Simulation summary

[r²SCAN] Zn substituting for Cu at the Σ5 (210)[001] symmetric tilt grain boundary in fcc Cu, one Zn atom per 0.14 nm² of boundary, pulled along its normal at 0 K with the lateral lattice held, 30-site bicrystal 3.6 Å across at its narrowest with boundaries 12 Å apart, strain counted from the clean bicrystal's length (remark: not fully relaxed): radius of the largest cavity at a strain of 21%, from its centre to the nearest nucleus = 2.5 Å, largest shear offset between neighbouring atoms at 21% strain = 0.8 Å